First-principles data

Calculations on scandium orthoborate (ScBO3) in No. 62 (ion: Cu, by: interstitial, directions: 1) with r2SCAN (on a learned potential's structures, which DFT didn't relax again where its forces were small, with any size correction from that potential's own relaxations) yield a copper interstitial migration energy along the most favorable pathway of 1.11 eV.

Calculations on zircon-type hafnium(IV) silicate (ion: Cu, by: interstitial, directions: 1) with r2SCAN (on a learned potential's structures, which DFT didn't relax again where its forces were small, with any size correction from that potential's own relaxations) yield a copper interstitial migration energy along the most favorable pathway of 0.01 eV.

Calculations on gadolinium zirconate (Gd2Zr2O7) in No. 38 with r2SCAN (on a learned potential's structures, which DFT didn't relax again where its forces were small, with any size correction from that potential's own relaxations) (remark: here with no correction for the supercell's size) yield a copper interstitial migration energy along the most favorable pathway of 1.36 eV.

Calculations on Gd2Ge2O7 in Fd-3m (ion: Cu, by: interstitial, directions: 1) with r2SCAN (on a learned potential's structures, which DFT didn't relax again where its forces were small, with any size correction from that potential's own relaxations) yield a copper interstitial migration energy along the most favorable pathway of 1.67 eV.

Calculations on FeTeO3 in No. 62 (ion: Cu, by: interstitial, directions: 1) with r2SCAN+U (on a learned potential's structures, which DFT didn't relax again where its forces were small, with any size correction from that potential's own relaxations) yield a copper interstitial migration energy along the most favorable pathway of 0.45 eV.

Calculations on TiZnCa2O5 in No. 46 (ion: Cu, by: interstitial, directions: 1) with r2SCAN (on a learned potential's structures, which DFT didn't relax again where its forces were small, with any size correction from that potential's own relaxations) yield a copper interstitial migration energy along the most favorable pathway of 0.53 eV.

With r2SCAN (on a learned potential's structures, which DFT didn't relax again where its forces were small, with any size correction from that potential's own relaxations), we obtain for carborundum (SiC) in No. 61 a copper interstitial migration energy along the most favorable pathway of 1.51 eV.

Calculations on Sr2ZnTiO5 in Ima2 (ion: Cu, by: interstitial, directions: 1) with r2SCAN (on a learned potential's structures, which DFT didn't relax again where its forces were small, with any size correction from that potential's own relaxations) (remark: here with no correction for the supercell's size) yield a copper interstitial migration energy along the most favorable pathway of 0.59 eV.

Calculations on Ca8In2O11 in C2/m with r2SCAN (on a learned potential's structures, which DFT didn't relax again where its forces were small, with any size correction from that potential's own relaxations) (remark: here with no correction for the supercell's size) yield a copper interstitial migration energy along the most favorable pathway of 1.40 eV.

With r2SCAN (on a learned potential's structures, which DFT didn't relax again where its forces were small, with any size correction from that potential's own relaxations), we obtain for Ge3N4 in P31c (ion: Cu, by: interstitial, directions: 1) a copper interstitial migration energy along the most favorable pathway of 3.56 eV.

Calculations on Ba12Zr9Mo2O36 in Cmmm (ion: Cu, by: interstitial, directions: 1) with r2SCAN (on a learned potential's structures, which DFT didn't relax again where its forces were small, with any size correction from that potential's own relaxations) yield a copper interstitial migration energy along the most favorable pathway of 4.47 eV.

With r2SCAN (on a learned potential's structures, which DFT didn't relax again where its forces were small, with any size correction from that potential's own relaxations), we obtain for Al2Ba6Te3O18 in No. 71 (ion: Cu, by: interstitial, directions: 1) a copper interstitial migration energy along the most favorable pathway of 3.55 eV.

With r2SCAN (on a learned potential's structures, which DFT didn't relax again where its forces were small, with any size correction from that potential's own relaxations), we obtain for Zr2HfO6 in No. 137 (ion: Cu, by: interstitial, directions: 1) a copper interstitial migration energy along the most favorable pathway of 1.40 eV.

Calculations on Ti2LuO5F in No. 62 (ion: Cu, by: interstitial, directions: 1) with r2SCAN (on a learned potential's structures, which DFT didn't relax again where its forces were small, with any size correction from that potential's own relaxations) yield a copper interstitial migration energy along the most favorable pathway of 1.95 eV.

Calculations on CaGeO3 in I41/a (ion: Cu, by: interstitial, directions: 1) with r2SCAN (on a learned potential's structures, which DFT didn't relax again where its forces were small, with any size correction from that potential's own relaxations) yield a copper interstitial migration energy along the most favorable pathway of 0.78 eV.

With r2SCAN (on a learned potential's structures, which DFT didn't relax again where its forces were small, with any size correction from that potential's own relaxations), we obtain for tricalcium divanadate (Ca3V2O8) in No. 167 (ion: Cu, by: interstitial, directions: 1) a copper interstitial migration energy along the most favorable pathway of 2.96 eV.

Calculations on Gd2Pb2O7 pyrochlore (ion: Cu, by: interstitial, directions: 1) with r2SCAN (on a learned potential's structures, which DFT didn't relax again where its forces were small, with any size correction from that potential's own relaxations) yield a copper interstitial migration energy along the most favorable pathway of 1.57 eV.

With r2SCAN (on a learned potential's structures, which DFT didn't relax again where its forces were small, with any size correction from that potential's own relaxations), we obtain for SiO2 in Ibam a copper interstitial migration energy along the most favorable pathway of 0.25 eV.

With r2SCAN+U (on a learned potential's structures, which DFT didn't relax again where its forces were small, with any size correction from that potential's own relaxations), we obtain for nickel orthovanadate (Ni3V2O8) in No. 53 a copper interstitial migration energy along the most favorable pathway of 3.03 eV.

Calculations on AlScSr2O5 in No. 46 (ion: Cu, by: interstitial, directions: 1) with r2SCAN (on a learned potential's structures, which DFT didn't relax again where its forces were small, with any size correction from that potential's own relaxations) yield a copper interstitial migration energy along the most favorable pathway of 1.12 eV.

With r2SCAN+U+rVV10 (on a learned potential's structures, which DFT didn't relax again where its forces were small, with any size correction from that potential's own relaxations), we obtain for V2Y2Si3O12 in No. 122 a copper interstitial migration energy along the most favorable pathway of 3.73 eV.

With r2SCAN (on a learned potential's structures, which DFT didn't relax again where its forces were small, with any size correction from that potential's own relaxations), we obtain for BeBaGeO4 in No. 159 (ion: Cu, by: interstitial, directions: 1) a copper interstitial migration energy along the most favorable pathway of 1.53 eV.

Calculations on vanadyl molybdate (VMoO5) in No. 85 with r2SCAN+U+rVV10 (on a learned potential's structures, which DFT didn't relax again where its forces were small, with any size correction from that potential's own relaxations) yield a copper interstitial migration energy along the most favorable pathway of 0.5 eV.

Calculations on In2MgGeN4 in No. 121 with r2SCAN (on a learned potential's structures, which DFT didn't relax again where its forces were small, with any size correction from that potential's own relaxations) yield a copper interstitial migration energy along the most favorable pathway of 1.10 eV.